Computed values

Calculations on Ag2Cr2O7 [#2] with DFT (r2SCAN) yield an electrons per atom (filled shells, Ag 4d) of 9.8, a band centre from the valence band top (filled shells, Ag 4d) of -1.55 eV, an electrons per atom (filled shells, Cr 3d) of 3.9, a band centre from the valence band top (filled shells, Cr 3d) of -4.69 eV, an electrons per atom (filled shells, O 2p) of 4.7 and a band centre from the valence band top (filled shells, O 2p) of -3.56 eV.
With DFT (r2SCAN), we obtain for ordered Mg0.5Zn0.5Au7 [#123] an electrons per atom (filled shells, Au 5d) of 9.8, a band centre from the Fermi level (filled shells, Au 5d) of -4.52 eV, an electrons per atom (filled shells, Zn 3d) of 10 and a band centre from the Fermi level (filled shells, Zn 3d) of -7.81 eV.
With DFT (r2SCAN), we obtain for Fe4CoB2P [#140] an electrons per atom (filled shells, P 3p) of 3.8 and a band centre from the Fermi level (filled shells, P 3p) of -5.97 eV.
Calculations on VSe2 [#64] with r²SCAN+rVV10 yield an electrons per atom (filled shells, V 3d) of 3.8, a band centre from the valence band top (filled shells, V 3d) of -2.15 eV, an electrons per atom (filled shells, Se 4p) of 4.4 and a band centre from the valence band top (filled shells, Se 4p) of -3.00 eV.
With DFT (r2SCAN), we obtain for Ca2Au3Zn4Sn [#115] an electrons per atom (filled shells, Sn 5p) of 3.7 and a band centre from the Fermi level (filled shells, Sn 5p) of -3.20 eV.
Calculations on Na3Cr2US6 [C2/m] with DFT (r2SCAN) yield an electrons per atom (filled shells, Cr 3d) of 4.7, a band centre from the Fermi level (filled shells, Cr 3d) of -3.30 eV, an electrons per atom (filled shells, U 6d) of 2.3, an electrons per atom (filled shells, U 5f) of 3.0, a band centre from the Fermi level (filled shells, U 5f) of -1.12 eV and an electrons per atom (filled shells, S 3p) of 4.8.
Calculations on BaSrMgAsP [Cmc21] with r²SCAN+rVV10 yield an electrons per atom (filled shells, Ba 5p) of 6.0, a band centre from the valence band top (filled shells, Ba 5p) of -13.13 eV, an electrons per atom (filled shells, As 4s) of 1.8, a band centre from the valence band top (filled shells, As 4s) of -9.42 eV, an electrons per atom (filled shells, As 4p) of 5.0 and a band centre from the valence band top (filled shells, As 4p) of -1.32 eV.
Calculations on Y3Zr3NiTe2 [#189] with DFT (r2SCAN) yield an electrons per atom (filled shells, Te 5s) of 1.6, a band centre from the Fermi level (filled shells, Te 5s) of -12.67 eV, an electrons per atom (filled shells, Te 5p) of 4.4 and a band centre from the Fermi level (filled shells, Te 5p) of -4.51 eV.
Calculations on La2AlSi3 [Imm2] with DFT (r2SCAN) yield an electrons per atom (filled shells, La 5d) of 2.3, a band centre from the Fermi level (filled shells, La 5d) of -2.52 eV, an electrons per atom (filled shells, La 4f) of 0.2, a band centre from the Fermi level (filled shells, La 4f) of -1.80 eV, an electrons per atom (filled shells, Al 3p) of 2.1 and a band centre from the Fermi level (filled shells, Al 3p) of -3.33 eV.
Calculations on CuPdTe4 [#10] with r²SCAN+rVV10 yield an electrons per atom (filled shells, Cu 3d) of 9.7, a band centre from the Fermi level (filled shells, Cu 3d) of -3.23 eV, an electrons per atom (filled shells, Pd 4d) of 9.1, a band centre from the Fermi level (filled shells, Pd 4d) of -3.82 eV, an electrons per atom (filled shells, Te 5s) of 1.9 and a band centre from the Fermi level (filled shells, Te 5s) of -11.61 eV.
With DFT (r2SCAN), we obtain for BaGaGe [#194] an electrons per atom (filled shells, Ge 4s) of 1.4, a band centre from the Fermi level (filled shells, Ge 4s) of -8.79 eV, an electrons per atom (filled shells, Ge 4p) of 3.3 and a band centre from the Fermi level (filled shells, Ge 4p) of -2.75 eV.
Calculations on HfPdIn [#190] with DFT (r2SCAN) yield an electrons per atom (filled shells, Hf 5d) of 2.9, a band centre from the Fermi level (filled shells, Hf 5d) of -2.36 eV, an electrons per atom (filled shells, Pd 4d) of 9.2, a band centre from the Fermi level (filled shells, Pd 4d) of -3.87 eV, an electrons per atom (filled shells, In 5s) of 1.1 and a band centre from the Fermi level (filled shells, In 5s) of -6.38 eV.
With r²SCAN+U, we obtain for spinel CdFe2O4 an electrons per atom (filled shells, Cd 4d) of 9.9, a band centre from the valence band top (filled shells, Cd 4d) of -6.70 eV, an electrons per atom (filled shells, Fe 3d) of 5.6, a band centre from the valence band top (filled shells, Fe 3d) of -5.79 eV, an electrons per atom (filled shells, O 2p) of 5.2 and a band centre from the valence band top (filled shells, O 2p) of -2.76 eV.
With r²SCAN+rVV10, we obtain for C5H9N5S [#14] an electrons per atom (filled shells, S 3p) of 3.9 and a band centre from the valence band top (filled shells, S 3p) of -2.99 eV.
With DFT (r2SCAN), we obtain for Y2AuZn3Al4 [#115] an electrons per atom (filled shells, Y 4d) of 2.3, a band centre from the Fermi level (filled shells, Y 4d) of -2.11 eV, an electrons per atom (filled shells, Au 5d) of 9.6, a band centre from the Fermi level (filled shells, Au 5d) of -5.57 eV, an electrons per atom (filled shells, Zn 3d) of 9.9 and a band centre from the Fermi level (filled shells, Zn 3d) of -7.80 eV.
Calculations on Fr2FeSe2 [Ibam] with r²SCAN+rVV10 yield an electrons per atom (filled shells, Fe 3d) of 6.4, a band centre from the valence band top (filled shells, Fe 3d) of -3.04 eV, an electrons per atom (filled shells, Se 4p) of 5.2 and a band centre from the valence band top (filled shells, Se 4p) of -2.58 eV.
With DFT (r2SCAN), we obtain for ScPd2AgAl2 [#164] an electrons per atom (filled shells, Al 3p) of 2.3 and a band centre from the Fermi level (filled shells, Al 3p) of -3.32 eV.
Calculations on ZrWMoO8 [#146] with DFT (r2SCAN) yield an electrons per atom (filled shells, O 2p) of 4.8 and a band centre from the valence band top (filled shells, O 2p) of -2.14 eV.
Calculations on CoPO4 [#7] with r²SCAN+U yield an electrons per atom (filled shells, Co 3d) of 6.8, a band centre from the valence band top (filled shells, Co 3d) of -4.52 eV, an electrons per atom (filled shells, P 3p) of 1.0, a band centre from the valence band top (filled shells, P 3p) of -5.20 eV, an electrons per atom (filled shells, O 2p) of 5.1 and a band centre from the valence band top (filled shells, O 2p) of -3.00 eV.
With DFT (r2SCAN), we obtain for Sr4Bi3F17 [P1] an electrons per atom (filled shells, Bi 6s) of 1.9, a band centre from the valence band top (filled shells, Bi 6s) of -6.95 eV, an electrons per atom (filled shells, Bi 6p) of 0.9, a band centre from the valence band top (filled shells, Bi 6p) of -4.03 eV, an electrons per atom (filled shells, F 2p) of 5.7 and a band centre from the valence band top (filled shells, F 2p) of -2.51 eV.
Calculations on Sc5NS4 [#139] with DFT (r2SCAN) yield an electrons per atom (filled shells, Sc 3d) of 1.8, a band centre from the Fermi level (filled shells, Sc 3d) of -3.33 eV, an electrons per atom (filled shells, N 2p) of 4.2, a band centre from the Fermi level (filled shells, N 2p) of -4.05 eV, an electrons per atom (filled shells, S 3p) of 4.8 and a band centre from the Fermi level (filled shells, S 3p) of -5.53 eV.
Calculations on PbHgBr2 [#166] with r²SCAN+rVV10 yield an electrons per atom (filled shells, Pb 6s) of 2.0, a band centre from the valence band top (filled shells, Pb 6s) of -7.32 eV, an electrons per atom (filled shells, Pb 6p) of 1.4, an electrons per atom (filled shells, Hg 5d) of 10, a band centre from the valence band top (filled shells, Hg 5d) of -4.20 eV and an electrons per atom (filled shells, Br 4p) of 5.4.
With r²SCAN+rVV10, we obtain for Ba3SnO [#74] an electrons per atom (filled shells, Ba 5p) of 5.9, a band centre from the Fermi level (filled shells, Ba 5p) of -14.14 eV, an electrons per atom (filled shells, Sn 5s) of 1.7, a band centre from the Fermi level (filled shells, Sn 5s) of -6.45 eV, an electrons per atom (filled shells, Sn 5p) of 4.3 and a band centre from the Fermi level (filled shells, Sn 5p) of -1.12 eV.
Calculations on La2Fe2Sn2C [C2/m] with DFT (r2SCAN) yield an electrons per atom (filled shells, La 5d) of 2.1, a band centre from the Fermi level (filled shells, La 5d) of -2.45 eV, an electrons per atom (filled shells, La 4f) of 0.2, a band centre from the Fermi level (filled shells, La 4f) of -1.76 eV, an electrons per atom (filled shells, Fe 3d) of 6.7 and a band centre from the Fermi level (filled shells, Fe 3d) of -2.68 eV.
Calculations on Rb2BaPt2(CN)8 [#123] with DFT (r2SCAN) yield an electrons per atom (filled shells, C 2p) of 2.6, a band centre from the valence band top (filled shells, C 2p) of -4.01 eV, an electrons per atom (filled shells, N 2p) of 3.7 and a band centre from the valence band top (filled shells, N 2p) of -3.21 eV.
Calculations on In5Ga4Sn [#8] with DFT (r2SCAN) yield an electrons per atom (filled shells, In 5s) of 1.2, a band centre from the Fermi level (filled shells, In 5s) of -4.95 eV, an electrons per atom (filled shells, In 5p) of 1.7, a band centre from the Fermi level (filled shells, In 5p) of -3.73 eV, an electrons per atom (filled shells, Ga 4s) of 1.2 and a band centre from the Fermi level (filled shells, Ga 4s) of -5.68 eV.
Calculations on GdYAg2Se4 [#35] with DFT (r2SCAN) yield an electrons per atom (filled shells, Se 4p) of 4.8 and a band centre from the valence band top (filled shells, Se 4p) of -2.68 eV.
Calculations on La5Ni2Sb [I4/mcm] with DFT (r2SCAN) yield an electrons per atom (filled shells, Sb 5s) of 1.5, a band centre from the Fermi level (filled shells, Sb 5s) of -9.46 eV, an electrons per atom (filled shells, Sb 5p) of 3.7 and a band centre from the Fermi level (filled shells, Sb 5p) of -2.75 eV.
Calculations on Fr2Pb2Ge2O7 [#164] with DFT (r2SCAN) yield an electrons per atom (filled shells, Ge 4p) of 1.0, a band centre from the valence band top (filled shells, Ge 4p) of -3.54 eV, an electrons per atom (filled shells, O 2p) of 5.1 and a band centre from the valence band top (filled shells, O 2p) of -1.79 eV.
With DFT (r2SCAN), we obtain for Hf6NiTe2 [#189] an electrons per atom (filled shells, Hf 5d) of 3.2, a band centre from the Fermi level (filled shells, Hf 5d) of -2.23 eV, an electrons per atom (filled shells, Ni 3d) of 8.7, a band centre from the Fermi level (filled shells, Ni 3d) of -2.79 eV, an electrons per atom (filled shells, Te 5s) of 1.5 and a band centre from the Fermi level (filled shells, Te 5s) of -13.65 eV.
Calculations on Sr3LaPt8 [#160] with DFT (r2SCAN) yield an electrons per atom (filled shells, La 5d) of 2.3, a band centre from the Fermi level (filled shells, La 5d) of -3.30 eV, an electrons per atom (filled shells, La 4f) of 0.2, a band centre from the Fermi level (filled shells, La 4f) of -2.58 eV, an electrons per atom (filled shells, Pt 5d) of 9.1 and a band centre from the Fermi level (filled shells, Pt 5d) of -3.27 eV.
Calculations on Ag15ZnIn4 [#123] with DFT (r2SCAN) yield an electrons per atom (filled shells, Ag 4d) of 9.8, a band centre from the Fermi level (filled shells, Ag 4d) of -5.10 eV, an electrons per atom (filled shells, Zn 3d) of 10, a band centre from the Fermi level (filled shells, Zn 3d) of -7.71 eV, an electrons per atom (filled shells, In 5s) of 1.4 and a band centre from the Fermi level (filled shells, In 5s) of -5.95 eV.